formula, symmetry, case, functional, remark, result, experiment
SrZnSbF, P4/nmm, "neutral O at an interstitial site (O_{i}), 32-atom cell", r²SCAN+rVV10, -, calculated widest gap near the Fermi level 0.665 eV; calculated gap between filled and empty levels 0.665 eV, -
titanite-type CaGe2O5, C2/c, "substitutional Bi impurity at the Ge site (Bi_{Ge}) (4-fold site), 1 in 8", r²SCANh, -, calculated widest gap near the Fermi level 1.177 eV; calculated gap between filled and empty levels 0.797 eV; net spin moment of the cell 1 μB; largest spin moment on one atom 0.220 μB, -
NbVO5, Pnma, "substitutional Sc impurity at the Nb site (Sc_{Nb}), 1 in 4", r²SCAN+rVV10, -, calculated widest gap near the Fermi level 1.648 eV; calculated gap between filled and empty levels 0.000 eV, -
magnesium metasilicate ilmenite, -, -, HSE12s, -, calculated widest gap near the Fermi level 8.886 eV; calculated gap between filled and empty levels 8.886 eV, "MgSiO3 (enstatite, Pbca): band gap = 8.8 eV (300 K, normal-incidence specular reflectance)"
PbZrO3, Imma, -, DFT (r2SCAN), -, calculated widest gap near the Fermi level 2.565 eV; calculated gap between filled and empty levels 2.565 eV, -
Cd2HgZnTe4, P-42m, "In substituting for Zn, 1 in 4", hybrid DFT (HSE06), -, calculated widest gap near the Fermi level 0.899 eV; calculated gap between filled and empty levels 0.000 eV, -
SiO2 (silicon(IV) oxide), P1, -, DD-PBE0, -, calculated widest gap near the Fermi level 10.98 eV; calculated gap between filled and empty levels 10.98 eV, "SiO2 (amorphous, fused silica): band gap = 9.0 eV (298 K)"
RbFeS2, Immm, "Mg substituting for Fe, 1 in 8", DFT (r2SCAN), -, calculated widest gap near the Fermi level 0.822 eV; calculated gap between filled and empty levels 0.000 eV, -
ordered Sc0.5Al0.5N, P2/m, "neutral N vacancy (V_{N}) (site 2 of 4), 48-atom cell", AM05, -, calculated widest gap near the Fermi level 0.548 eV; calculated gap between filled and empty levels 0.000 eV, -
CsH6AsC2Se2, C2/c, "Bi substituting for As, 1 in 4", evGW0@r²SCAN, -, calculated widest gap near the Fermi level 4.311 eV; calculated gap between filled and empty levels 4.311 eV, -
InGa3P3As, Cm, -, hybrid DFT (HSE06), -, calculated widest gap near the Fermi level 1.889 eV; calculated gap between filled and empty levels 1.889 eV, -
Ga2B2P3Sb, P1, -, hybrid DFT (HSE06), -, calculated widest gap near the Fermi level 1.174 eV; calculated gap between filled and empty levels 1.174 eV, -
shcherbinaite (divanadium pentoxide), -, "substitutional Rh impurity at the vanadium site (Rh_{V}), 1 in 8", PBEsol+U, -, calculated widest gap near the Fermi level 0.870 eV; calculated gap between filled and empty levels 0.870 eV, undoped V2O5 (Pmmn): band gap = 2.17 eV
Ge5Si, C2/m, "As substituting for Si, 1 in 6", hybrid DFT (HSE06), -, calculated widest gap near the Fermi level 0.712 eV; calculated gap between filled and empty levels 0.000 eV, -
Ba3SiO5 (tribarium silicate), I4/mcm, "substitutional Nb impurity at the Si site (Nb_{Si}), 1 in 4", vdW-DF-cx, -, calculated widest gap near the Fermi level 2.451 eV; calculated gap between filled and empty levels 0.000 eV, -
W3MoSe5Te3, P1, -, r²SCAN+rVV10, -, calculated widest gap near the Fermi level 1.002 eV; calculated gap between filled and empty levels 1.002 eV, -
Zn5Se3Te2, R3m, "neutral Zn vacancy (site 5 of 5), 40-atom cell", hybrid DFT (HSE06), "doubtful: the run may have ended in a false, metastable or unconverged electronic or spin state", calculated widest gap near the Fermi level 1.721 eV; calculated gap between filled and empty levels 0.000 eV, -
BaOsTeO6, P312, -, M11, doubtful, calculated widest gap near the Fermi level 6.924 eV, -
Na2SrPbCl6, R3, -, r²SCANh, -, calculated widest gap near the Fermi level 5.460 eV; calculated gap between filled and empty levels 5.460 eV, -
Rb2ZnGeSe4, I-42m, -, r²SCAN+D3(BJ), -, calculated widest gap near the Fermi level 2.079 eV; calculated gap between filled and empty levels 2.079 eV, -
scandium orthoaluminate perovskite, Pnma, -, vdW-DF-cx, -, calculated widest gap near the Fermi level 4.686 eV; calculated gap between filled and empty levels 4.686 eV, -
ScGa3Al2N6, P-4m2, -, BEEF-vdW, -, calculated widest gap near the Fermi level 2.513 eV; calculated gap between filled and empty levels 2.513 eV, -
MgCd2Zn3Te6, Cm, "neutral Cd vacancy (V_{Cd}) (site 1 of 2), 36-atom cell", hybrid DFT (HSE06), "doubtful: the moment doesn't fit the electron count, so bands are partly filled on this k-mesh", calculated widest gap near the Fermi level 1.629 eV; calculated gap between filled and empty levels 0.000 eV; net spin moment of the cell 1.25 μB; largest spin moment on one atom 0.193 μB, -
AgHg2AlTe4, I-42m, -, hybrid DFT (HSE06), -, calculated widest gap near the Fermi level 0.948 eV; calculated gap between filled and empty levels 0.948 eV, -
K2Hg2SO3Cl4, P2_1/m, "neutral S on the Hg site (S_{Hg}) (next to 2 Cl), 24-atom cell", SCAN+rVV10, doubtful, calculated widest gap near the Fermi level 0.810 eV, -
ZnN6, P1, "substitutional Ag impurity at the Zn site (Ag_{Zn}), 1 in 4", HISS, -, calculated widest gap near the Fermi level 3.716 eV; calculated gap between filled and empty levels 1.651 eV; net spin moment of the cell 1 μB; largest spin moment on one atom 0.427 μB, -
Sc2GaAlN4, Pm, "B substituting for Ga, 1 in 4", hybrid DFT (HSE06), -, calculated widest gap near the Fermi level 3.511 eV; calculated gap between filled and empty levels 3.511 eV, -
TlZnCl3, Cc, "neutral Cl vacancy (V_{Cl}) (site 3 of 3), 30-atom cell", DFT-PBEsol, doubtful, calculated widest gap near the Fermi level 1.783 eV, -
MgZn2S3, Cm, -, PBE0, -, calculated widest gap near the Fermi level 4.372 eV; calculated gap between filled and empty levels 4.372 eV, -
SnGe2Si4, Imm2, "neutral Si on the Ge site (Si_{Ge}) (next to 2 Ge and 2 Sn), 28-atom cell", vdW-DF2, -, calculated widest gap near the Fermi level 0.335 eV; calculated gap between filled and empty levels 0.335 eV, -
2H-tungsten(IV) telluride, -, "substitutional Ti impurity at the W site (Ti_{W}), 12.5% Ti", hybrid DFT (HSE06), "doubtful: a hybrid seldom loses a moment, so this one has probably kept a false state from its start", calculated widest gap near the Fermi level 0.440 eV; calculated gap between filled and empty levels 0.440 eV; net spin moment of the cell 0.000 μB; largest spin moment on one atom 0.000 μB, "WTe2 (1T'): band gap = 0.06 eV (monolayer, film, epitaxial, approximate, spin-orbit gap, STS and ARPES)"
Lu2Ti2O7 (lutetium dititanate), C2/m, "neutral Ti vacancy (V_{Ti}), 33-atom cell", DSH, -, calculated widest gap near the Fermi level 4.545 eV; calculated gap between filled and empty levels 4.545 eV; net spin moment of the cell 4 μB; largest spin moment on one atom 0.891 μB, -